Mg2PuIrO8 (space group Cmmm); DFT-HSE06; calculated least direct gap 0.87 eV
BaRh₂Bi₂ (space group #70); r²SCAN+rVV10; mean Bader basin volume (Ba) 27.8 Å³; mean Bader basin volume (Rh) 22.4 Å³; mean Bader basin volume (Bi) 29.2 Å³
SbOF (antimony(III) oxyfluoride) (space group #11); DFT-HSE06; calculated least direct gap 4.37 eV; calculated band gap with spin-orbit coupling 4.25 eV; calculated least direct gap with spin-orbit coupling 4.36 eV
RhPdGa2 (space group P4/mmm); DFT-r2SCAN; unscreened plasma energy of free electrons 6.46 eV; least unscreened plasma energy over polarisations 5.37 eV; lowest plasmon 17.52 eV; sunlight absorbed by an opaque piece 41 %; daylight through a 10 nm film 35 %; width of hyperbolic range 0.00 eV
NiPd₄Ag₂ (space group #65); DFT-r2SCAN; volume 15.2 Å³/atom
CaCoZn3 (space group Cmcm); DFT-r2SCAN; quadrupole coupling size (Co) 11.4 MHz; highest NQR line (Co) 2.22 MHz
CaSO₃ (calcium sulfite) (space group #11); DFT-r2SCAN; hole mass (along a) 1.6 m_e; hole mass (normal to the ab plane) 5.9 m_e; hole mass (along b) 6.9 m_e
FeRh4Zn2Ge (space group P4/mmm); DFT-r2SCAN; shear modulus 95.1 GPa; Young's modulus 248 GPa; Poisson ratio 0.31; density 10.5 g/cm³; hydrostatic bulk modulus 213 GPa; universal anisotropy index 0.11
Ta₄W₃Mn (space group #123); DFT-r2SCAN; interband ε2 (0.5 eV) 50; interband ε2 (0.75 eV) 29; interband ε2 (1 eV) 33; interband ε2 (1.25 eV) 35; interband ε2 (1.5 eV) 24; interband ε2 (2 eV) 18
GdYO₃ (space group #62); DFT-r2SCAN; gap slope with pressure 15.7 meV/GPa; calculated gap slope with log volume -2.25 eV; log moment slope with log volume 0.02; hydrostatic bulk modulus 143 GPa
CuGeSe₃ (space group #12); r²SCAN+rVV10; interband ε2 (3 eV) 5.9; interband ε2 (5 eV) 8.4
YAu₂In₂ (space group #59); DFT-r2SCAN; elastic constant (C44) 22.9 GPa; elastic constant (C55) 23.7 GPa; elastic constant (C66) 20.9 GPa
CaSn₂Se₃ (space group #71); r²SCAN + spin-orbit coupling; valence spin splitting 0.00 meV; valence spin splitting coefficient α 0.00 eV Å; conduction spin splitting 0.00 meV; conduction spin splitting coefficient α 0.00 eV Å
Sr₂LaFe₃O₉ (space group #164); r²SCAN+U; bulk over shear modulus 1.75; longitudinal sound speed 7.14 km/s; transverse sound speed 4.07 km/s; mean sound speed 4.52 km/s; Debye temperature 594 K; minimum lattice thermal conductivity 1.7 W/(m K)
Rb₈Pt₃O₈ (space group #12); r²SCAN+rVV10; volume 23.4 Å³/atom
Sc₂PdAu (space group #225), 197Au Mössbauer spectrum; DFT-r2SCAN; quadrupole splitting (Au) 0.00 mm/s
Sc₄PdPt₂Au (space group #166); DFT-r2SCAN; nearest neighbours (Sc–Pt) 2.79 Å; nearest neighbours (Sc–Pd) 2.84 Å; nearest neighbours (Sc–Au) 2.88 Å
NiAuS2 (space group R-3m); DFT-r2SCAN; mean Bader charge (Ni) 0.79 e; mean Bader charge (Au) 0.16 e; mean Bader charge (S) -0.48 e
SrThBr₆ (space group #51); r²SCAN+rVV10; bulk modulus 29 GPa
Li₄PdP₂S₈ (space group #2); DFT-r2SCAN; energy above hull 24 meV/atom; cohesive energy 3.59 eV/atom; density 2.41 g/cm³
RbNiRuCl₆ (space group #149); DFT-HSE06; sizes of the largest moments within atomic spheres (Ni) 1.69 μB; sizes of the largest moments within atomic spheres (Ru) 0.74 μB
ordered NiI₀.₅Br₁.₅ (space group #164); r²SCAN+U+rVV10; mean electron effective mass 4.70 m_e
YZnAl (space group #194); DFT-r2SCAN; colour CIELAB (L*) 71; colour CIELAB (a*) 8; colour CIELAB (b*) 8; colour CIELAB (C*) 11
Ba₂Pt₆SnP (space group #12); DFT-r2SCAN; reflectance (450 nm) 48 %; reflectance (550 nm) 52 %; reflectance (633 nm) 53 %; reflectance (650 nm) 53 %